First-principles data

Q: What does PBEsol+DMFT give for S2 Se2 Sn2 Te2 Ti1 (space group C2/m)?
A: The largest persistent d-electron local moment in the paramagnet is 0.102 μB, the largest unscreened (instantaneous) d-shell local moment is 1.481 μB and the quasiparticle mass enhancement is 1.041.

Task: estimate the PBEsol+DMFT result for intermetallic VSn (space group P6/mmm) (+1% biaxial strain in the (10-10) plane).
Answer: largest persistent d-electron local moment in the paramagnet 0.519 μB, largest unscreened (instantaneous) d-shell local moment 1.995 μB and quasiparticle mass enhancement 1.593

Task: estimate the PBEsol+DMFT result for intermetallic FeCo3Pt3 (space group R3m).
Answer: largest persistent d-electron local moment in the paramagnet 2.339 μB and largest unscreened (instantaneous) d-shell local moment 2.671 μB

Task: estimate the PBEsol+DMFT result for ZrPdSi (space group Pnma) (at 4 GPa).
Answer: largest persistent d-electron local moment in the paramagnet 0.000 μB, largest unscreened (instantaneous) d-shell local moment 0.798 μB and quasiparticle mass enhancement 1.008

Task: estimate the PBEsol+DMFT result for Nb3VO6 (niobium vanadium oxide) (space group P6_322).
Answer: largest persistent d-electron local moment in the paramagnet 2.225 μB, largest unscreened (instantaneous) d-shell local moment 2.455 μB and quasiparticle mass enhancement 1.141

Q: What does PBEsol+DMFT give for Ta2NbB6 (tantalum niobium boride) (space group R-3m)?
A: The largest persistent d-electron local moment in the paramagnet is 0.100 μB, the largest unscreened (instantaneous) d-shell local moment is 1.678 μB and the quasiparticle mass enhancement is 1.025.

Q: What does PBEsol+DMFT give for CsFeSb (cesium iron antimonide) (space group P4/nmm) (at 2 GPa)?
A: The largest persistent d-electron local moment in the paramagnet is 1.556 μB, the largest unscreened (instantaneous) d-shell local moment is 2.255 μB and the quasiparticle mass enhancement is 3.166.

Task: estimate the PBEsol+DMFT result for intermetallic RuPt2AgCu4 (space group R-3m) (+0.5% biaxial strain in the (11-20) plane).
Answer: largest persistent d-electron local moment in the paramagnet 0.795 μB, largest unscreened (instantaneous) d-shell local moment 1.675 μB and quasiparticle mass enhancement 1.407